{"compound": "RbTeO3", "space_group": "I4mm, No. 107", "system": "(114) face", "method": "r²SCAN", "remark": "may be polar", "surface energy σ [J/m2]": 0.35}
{"compound": "CuScS2", "space_group": "P3m1, No. 156", "method": "r2SCANh", "low-frequency dielectric constant": 16.2}
{"compound": "LiBe2NOF6", "space_group": "P3_121, No. 152", "system": "(20-21) face", "method": "r2SCAN+D3", "remark": "perhaps lowered by a distortion", "surface energy σ [J/m2]": 0.44}
{"compound": "LaSnS", "space_group": "P4/nmm, No. 129", "method": "r2SCAN+rVV10", "width of the energy window where the principal components of Re ε differ in sign [eV]": 0.51, "chroma C*": 6, "CIE 1976 lightness (L*)": 66, "CIELAB a*": 5, "yellowness (b*)": 2, "lowest principal plasma energy [eV]": 1.49}
{"compound": "Pt4SnGe3Te4", "space_group": "R3, No. 146", "method": "HSE06", "computed min. direct gap [eV]": 0.74}
{"compound": "Sn4Te3Se", "space_group": "Pm, No. 6", "system": "temperature: 900, bands: hse06, carriers: electrons, doping: 19", "method": "AMSET without the carriers' screening of phonons (r2SCAN's bands fitted to HSE06's, with spin-orbit coupling)", "ratio of POP to total scattering rate for electrons in the pristine crystal at T = 900 K [%]": 70, "electron POP scattering rate at 900 K (undoped crystal) [per ps]": 84.8, "Seebeck coefficient calculated with AMSET at 900 K and an electron concentration of 10¹⁹ cm⁻³ [μV K⁻¹]": -366}
{"compound": "Li2AgIn2AlTe6", "space_group": "I-42d", "system": "(110) surface", "method": "r²SCAN", "ionisation energy [eV]": 5.73}
{"compound": "MgIn2I4", "space_group": "P4_2/mbc, No. 135", "method": "r²SCAN", "V/N [Å³ per atom]": 44.4}
{"compound": "LaFeC2", "space_group": "Amm2, No. 38", "method": "r²SCAN", "K_0 [GPa]": 129}
{"compound": "Lu3Pd7Au2", "space_group": "P4/mmm, No. 123", "system": "spin-orbit: if heavy", "method": "Ziman's formula (on r2SCAN's electron-phonon coupling, with PBEsol's spin-orbit correction)", "relative increase in electron-phonon resistivity with temperature at 300 K in r²SCAN (spin-orbit correction included, if any) [% per K]": 0.352}
{"compound": "AlBS3", "space_group": "Cmc2_1, No. 36", "method": "MPB, on r2SCAN with the gap of HSE06", "shortest wavelength with anomalous dispersion in a waveguide [nm]": 913}
{"compound": "Mn10Ge3Si3", "space_group": "P-62m, No. 189", "method": "r²SCAN", "K_0 [GPa]": 131}
{"compound": "Pr2Fe2O3S2", "space_group": "I4/mmm, No. 139", "method": "r²SCAN", "heat of formation [eV/atom]": -2.24}
{"compound": "Zr5Ti3Tc", "space_group": "R3, No. 146", "system": "(01-12) face", "method": "r²SCAN", "surface energy σ [J/m2]": 1.86}
{"compound": "spinel MnSc2S4", "system": "(311) face", "method": "r²SCAN", "surface energy σ [J/m2]": 0.79}
{"compound": "CsRb3(SeH)2I2", "space_group": "R3m, No. 160", "method": "r2SCAN+rVV10", "calculated density [g/cm3]": 3.53, "decomposition energy (negative if stable) [meV atom⁻¹]": 20, "cohesion energy [eV/atom]": 2.81}